Calculated properties

We ran RPBE on BaSrHf2O6 [P4/mmm] (uniaxial strain ∥ [110]: +1%) and found that its volume is 15 Å³/atom. When ordered Ge1.5Si1.5N4 [Pm] (-3% isotropic strain within the (001) plane) is calculated with PBEsol, the mean electron effective mass is 0.44 m_e. When ordered NiS0.5Se0.5 [P-6m2] is calculated with PBEsol, the elastic constant C33 is 211.9 GPa and the elastic constant C44 is 3.64 GPa. When Mn3ZnF8 [P-42m] (+1.2% uniaxial strain along [001]) is calculated with PBEsol, the mean transverse strain is -0.372 %. We ran PBE on Zr4Ti2NbMoSi8 [Cm] (-1.6% uniaxial strain along [010]) and found that its lattice constant a is 10.35 Å, its lattice constant b is 7.358 Å, its lattice constant c is 8.542 Å, its density is 5.588 g/cm³, its mean distance to the nearest neighbour is 2.530 Å and its shortest distance from Mo to its first shell of neighbours is 2.644 Å. When a nanosheet of indium monosulfide is calculated with HSEsol, the electron affinity is 4.2 eV. When tantalum nitride [P63/mmc] is calculated with PET-OMAD-S (machine-learned potential) (remark: without LO-TO splitting), the highest zone-center phonon frequency is 568 cm-1. When ZnSnO2 [P4/nmm] is calculated with rev-vdW-DF2, the formation energy is -1.3 eV/atom. When InGaAl2N4 [P3m1] (+2% biaxial strain in the (11-20) plane, other dimensions held) is calculated with HSE06@PBE, the calculated smallest direct gap is 1.857 eV. When a sheet of TaSn3Se8 (+1% biaxial strain in its plane) is calculated with r2SCAN, the mean distance to the nearest neighbour is 2.656 Å, the height between the outermost atoms is 3.117 Å, the shortest distance from Sn to its first shell of neighbours is 2.709 Å and the longest distance from Sn to its first shell of neighbours is 2.763 Å. We ran PBE on ordered Hg0.5Zn0.5S [P3m1] (remark: without LO-TO splitting) and found that its highest zone-center phonon frequency is 307 cm-1. We ran PET-OMAD-S (machine-learned potential) on ZrTi4Nb3N8 [R3m] (uniaxial strain ∥ [0001]: +2%) and found that its energy relative to the unstrained cell is 3.470 meV/atom and its uniaxial stress, positive in tension is 5.431 GPa. We ran PBEsol on InBSb2 [P3m1] and found that its density of states within about 0.2 eV of the Fermi level is 0.248 states/eV per atom, its mean Fermi velocity is 5.110 10⁵ m/s, its shear modulus (Hill average) is 21.56 GPa, its Young's modulus (Hill average) is 57.45 GPa, its elastic constant C11 is 74.14 GPa and its elastic constant C12 is 37.06 GPa. We ran rev-vdW-DF2 on ordered W0.25Mo0.75Te2 [Imm2] (+1% isotropic strain within the (010) plane) and found that its volume is 26 Å³/atom. We ran GW (G0W0@PBE) on Li6NBr3 [C2/m] and found that its calculated band gap is 3.8 eV. When Nb3CS2 [P-3m1] is calculated with PBEsol, the density of states within about 0.4 eV of the Fermi level is 0.708 states/eV per atom. When L21 Ru2FeSn is calculated with revPBE (remark: doubtful: it includes the strain energy of another functional's geometry), the formation energy is 0.0 eV/atom. We ran r2SCAN+D3(BJ) on a sheet of GaS and found that its ionization energy is 6.5 eV. When K2PdC2 [P-3m1] is calculated with PBEsol+SOC (remark: doubtful), the hole mass (harmonic mean over directions) is 0.737 m_e. When NaMnVF6 [P42nm] (+0.5% isotropic strain within the (001) plane) is calculated with r2SCAN, the largest spin moment on one atom is 4.604 μB, the energy relative to the unstrained cell is 0.116 meV/atom and the mean in-plane stress, positive in tension is 0.613 GPa. When cubic Ba2BiSbO6 is calculated with r2SCAN, the mean electron effective mass is 0.33 m_e. When ZnSiN2 [R3m] is calculated with MACE-MPA-0 (machine-learned potential), the bulk modulus is 163 GPa. When α-quartz silica [P3121] is calculated with r2SCAN, the mean electron effective mass is 0.49 m_e. As measured, SiO2 (amorphous) has an electron mass of 0.5 m_e (film, tunnelling effective mass, thermally grown thin oxide, Fowler-Nordheim tunnelling). We ran PBE on PtNiGeSi [P4mm] (+4.5% (010) biaxial strain, out-of-plane dimension fixed) and found that its mean distance to the nearest neighbour is 2.542 Å, its shortest distance from Ge to its first shell of neighbours is 2.546 Å and its longest distance from Ge to its first shell of neighbours is 2.620 Å.